First-principles data

r2SCAN meta-GGA gives VFe2Pt9 [P4/mmm] a Fe–Pt nearest-neighbor distance of 2.72 Å, a shortest Pt–Pt distance of 2.75 Å and a V–Pt nearest-neighbor distance of 2.75 Å.